Calculated properties

Task: estimate the DFT-r2SCAN result for Li2TlGaSe4 (space group I-4) (remark: without LO-TO splitting).
Answer: ω_max(Γ) 359 cm⁻¹

Q: What does PET-OMat-S+D3(BJ) (machine-learned potential) give for triclinic NSe2O (space group P-1) (at 0.5 GPa) (remark: without LO-TO splitting)?
A: The ω_max(Γ) is 777 cm⁻¹.

Task: estimate the DFT-PBEsol result for tetragonal CaSc2AlO (space group P4/mmm) (remark: without LO-TO splitting).
Answer: ω_max(Γ) 466 cm⁻¹

Q: What does BEEF-vdW give for W2IrCo (space group P4/mmm) (remark: without LO-TO splitting)?
A: The ω_max(Γ) is 253 cm⁻¹.

Q: What does MACE-MPA-0 (machine-learned potential) give for MgMo4AlC2 (space group P-6m2) (remark: without LO-TO splitting)?
A: The ω_max(Γ) is 404 cm⁻¹.

Task: estimate the PET-MAD-S 1.6 (machine-learned potential) result for tetragonal Ta4MoC4 (space group I4/m) (remark: without LO-TO splitting).
Answer: ω_max(Γ) 662 cm⁻¹

Q: What does DFT-r2SCAN give for hexagonal LuCuSi (space group P63mc) (remark: without LO-TO splitting)?
A: The ω_max(Γ) is 331 cm⁻¹.

Task: estimate the PBEsol0+SOC result for tetragonal PtS (-0.5% uniaxial strain along [100]) (remark: without LO-TO splitting).
Answer: ω_max(Γ) 495 cm⁻¹

Task: estimate the PET-OMat-S (machine-learned potential) result for rhombohedral Ga7P4As2Sb (space group R3m) (remark: without LO-TO splitting).
Answer: ω_max(Γ) 358 cm⁻¹

Q: What does DFT-HSE06 give for trigonal RbLiZnF6 (space group P312) (-0.75% uniaxial strain along [0001]) (remark: without LO-TO splitting)?
A: The ω_max(Γ) is 472 cm⁻¹.

Task: estimate the MACE-MPA-0 (machine-learned potential) result for hexagonal CuAl (space group P6/mmm) (on the lattice of NiAl) (remark: without LO-TO splitting).
Answer: ω_max(Γ) 407 cm⁻¹

Task: estimate the DFT-PBEsol result for rhombohedral In2GaAl2Sb5 (space group R3m) (at 1 GPa) (remark: without LO-TO splitting).
Answer: ω_max(Γ) 321 cm⁻¹

Q: What does SevenNet-0 (machine-learned potential) give for rhombohedral ordered CGe0.5Si3.5 (space group R3m) (remark: without LO-TO splitting)?
A: The ω_max(Γ) is 702 cm⁻¹.

Task: estimate the DFT-PBEsol result for trigonal CaCo2O6 (space group P-31m) (+2.25% uniaxial strain along [11-20]) (remark: without LO-TO splitting).
Answer: ω_max(Γ) 668 cm⁻¹

Task: estimate the SevenNet-l3i5 (machine-learned potential) result for monoclinic MgPbSn4Se6 (space group P2/m) (remark: without LO-TO splitting).
Answer: ω_max(Γ) 187 cm⁻¹

Task: estimate the DFT-PBEsol result for CuBiW2O8 (space group P1) (+1% biaxial strain in the (001) plane) (remark: without LO-TO splitting).
Answer: ω_max(Γ) 871 cm⁻¹